{"formula": "KBeAcF6", "sg": "P21/m", "xc": "r²SCAN", "Be NQCC (absolute value) [MHz]": 0.049, "highest-frequency Be NQR line [MHz]": 0.028, "main component V_zz of the EFG tensor at Ac [×10²¹ V/m²]": -25.1, "η_Q(Ac)": 0.21}
{"formula": "HgCdO2", "sg": "C2/m", "xc": "HSE", "computed direct band gap [eV]": 1.95, "computed band gap with SOC [eV]": 1.97, "computed lowest direct bandgap including spin-orbit interaction [eV]": 2.00}
{"formula": "NbMoGaC", "sg": "P6_3mc", "xc": "r²SCAN", "main component V_zz of the EFG tensor at C [×10²¹ V/m²]": -0.02}
{"formula": "Hf2TaB6", "sg": "P6/mmm", "xc": "r²SCAN", "lightness (L*)": 74, "CIELAB red-green coordinate a*": 1, "CIELAB yellow-blue coordinate b*": 1, "chroma (C*_ab)": 2}